the reaction CH2CO* → CHCO* + H* on Ni(111) by harmonic transition-state theory on rev-vdW-DF2 (remark: this method missed its lab check on barriers) → log10 k_fwd (s⁻¹) at 200 °C 10.0, log10 k_fwd (s⁻¹) at 300 °C 10.6, log10 k_fwd (s⁻¹) at 400 °C 11.0, log10 of the backward rate constant in site⁻¹ s⁻¹ at 300 °C and unit coverages 6.0, base-10 logarithm of the reactive sticking coefficient at 300 °C 0.0
surface reaction Al(CH₃CH(CH₂)CH₃)Br(ads) → AlBr(ads) + CH₃CH(CH₂)CH₃(ads) on Al-terminated γ-TiAl(110) by harmonic transition-state theory on rev-vdW-DF2 (remark: this method missed its lab check on barriers) → log10 k_fwd (s⁻¹) at 200 °C 7.9, log10 k_fwd (s⁻¹) at 300 °C 8.6, log10 k_fwd (s⁻¹) at 400 °C 9.2, log10 of the backward rate constant in site⁻¹ s⁻¹ at 300 °C and unit coverages 11.6
RhCl(CO)₂* → RhCl(CO)* + CO* on Rh(111) by harmonic transition-state theory on optB88-vdW//rev-vdW-DF2 (remark: the same calculation in rev-vdW-DF2 missed its lab check on barriers) → log10 k_fwd (s⁻¹) at 200 °C 10.2, log10 k_fwd (s⁻¹) at 300 °C 10.7, log10 k_fwd (s⁻¹) at 400 °C 11.1, log10 of the backward rate constant in site⁻¹ s⁻¹ at 300 °C and unit coverages 7.5, base-10 logarithm of the reactive sticking coefficient at 300 °C 0.0
HCN* dissociation to CH* + N* on N/Ru(0001) with an initial coverage of 5.9 N atoms/nm², supercell area of 1.02 nm² by harmonic transition-state theory on r2SCAN+rVV10//rev-vdW-DF2 (remark: the same calculation in rev-vdW-DF2 missed its lab check on clean surfaces' barriers; the barrier may be too high, as the path starts above the reactants' lowest state) → log10 k_fwd (s⁻¹) at 200 °C -0.6, log10 k_fwd (s⁻¹) at 300 °C 1.7, log10 k_fwd (s⁻¹) at 400 °C 3.4, log10 of the backward rate constant in site⁻¹ s⁻¹ at 300 °C and unit coverages -0.9
reaction MoH2Cp2* + H* → MoH2(Cp)* + CpH* on Mo(321) by harmonic transition-state theory on rev-vdW-DF2 (remark: this method missed its lab check on barriers; only an estimate, as no saddle converged) → 200 °C forward rate constant per site at unit coverages, log10(k/s⁻¹) -5.4, 300 °C forward rate constant per site at unit coverages, log10(k/s⁻¹) -2.4, 400 °C forward rate constant per site at unit coverages, log10(k/s⁻¹) -0.2, log10 of the backward rate constant in site⁻¹ s⁻¹ at 300 °C and unit coverages -6.7
dissociation of adsorbed CH₃C(CH₂)OH into adsorbed CH₃C(CH)OH and H on the Ni/Si-terminated NiSi(111) surface by harmonic transition-state theory on optB88-vdW//rev-vdW-DF2 (remark: the same calculation in rev-vdW-DF2 missed its lab check on barriers) → log10 k_fwd (s⁻¹) at 200 °C 0.7, log10 k_fwd (s⁻¹) at 300 °C 3.2, log10 k_fwd (s⁻¹) at 400 °C 5.0, log10 of the backward rate constant in site⁻¹ s⁻¹ at 300 °C and unit coverages 2.1, base-10 logarithm of the reactive sticking coefficient at 300 °C -0.6
cyclo[CH₂CH₂CH₂CH₂CH]* → cyclo[CH₂CH₂CH₂CHCH]* + H* on Ir(211) by harmonic transition-state theory on rev-vdW-DF2 (remark: this method missed its lab check on barriers) → log10 k_fwd (s⁻¹) at 200 °C 13.0, log10 k_fwd (s⁻¹) at 300 °C 13.1, log10 k_fwd (s⁻¹) at 400 °C 13.1, log10 of the backward rate constant in site⁻¹ s⁻¹ at 300 °C and unit coverages 4.8
the reaction HCl* → Cl* + H* on Al/Co-terminated CoAl(110) by harmonic transition-state theory on r2SCAN+rVV10//rev-vdW-DF2 (remark: the same calculation in rev-vdW-DF2 missed its lab check on barriers; the saddle is mainly another motion than the bond's breaking; the slab's lower magnetic state isn't used) → log10 k_fwd (s⁻¹) at 200 °C 12.9, log10 k_fwd (s⁻¹) at 300 °C 12.7, log10 k_fwd (s⁻¹) at 400 °C 12.6, log10 of the backward rate constant in site⁻¹ s⁻¹ at 300 °C and unit coverages -6.1, base-10 logarithm of the reactive sticking coefficient at 300 °C 0.0
the reaction Pt(CH3)2(cod)* + H* → Pt(CH3)(cod)* + CH4* on Si-terminated PtSi(011) (axes b < a < c), cod: 1,5-cyclooctadiene by harmonic transition-state theory on rev-vdW-DF2 (remark: this method missed its lab check on barriers) → 200 °C forward rate constant per site at unit coverages, log10(k/s⁻¹) 3.9, 300 °C forward rate constant per site at unit coverages, log10(k/s⁻¹) 5.4, 400 °C forward rate constant per site at unit coverages, log10(k/s⁻¹) 6.5, log10 of the backward rate constant in site⁻¹ s⁻¹ at 300 °C and unit coverages 0.1
surface reaction Al(C₂H₅)Cl_ads → AlCl_ads + C₂H₅_ads at the Al/Ir-terminated (110) surface of IrAl by harmonic transition-state theory on r2SCAN+rVV10//rev-vdW-DF2 (remark: the same calculation in rev-vdW-DF2 missed its lab check on barriers) → log10 k_fwd (s⁻¹) at 200 °C 6.5, log10 k_fwd (s⁻¹) at 300 °C 7.5, log10 k_fwd (s⁻¹) at 400 °C 8.2, log10 of the backward rate constant in site⁻¹ s⁻¹ at 300 °C and unit coverages 5.0
fragmentation of adsorbed SiH₃SiH₂SiH₂ into SiH₃SiH₂ and SiH₂ adspecies on Si-terminated TiSi₂(111), Strukturbericht C54 by harmonic transition-state theory on optB88-vdW//rev-vdW-DF2 (remark: the same calculation in rev-vdW-DF2 missed its lab check on barriers) → log10 k_fwd (s⁻¹) at 200 °C 7.2, log10 k_fwd (s⁻¹) at 300 °C 8.3, log10 k_fwd (s⁻¹) at 400 °C 9.0, log10 of the backward rate constant in site⁻¹ s⁻¹ at 300 °C and unit coverages 6.5
the reaction AlH(CH3)2* → AlH(CH3)* + CH3* on Al/Ni-terminated NiAl(110) by harmonic transition-state theory on r2SCAN+rVV10//rev-vdW-DF2 (remark: the same calculation in rev-vdW-DF2 missed its lab check on barriers) → log10 k_fwd (s⁻¹) at 200 °C 8.8, log10 k_fwd (s⁻¹) at 300 °C 9.3, log10 k_fwd (s⁻¹) at 400 °C 9.7, log10 of the backward rate constant in site⁻¹ s⁻¹ at 300 °C and unit coverages 10.8, base-10 logarithm of the reactive sticking coefficient at 300 °C 0.0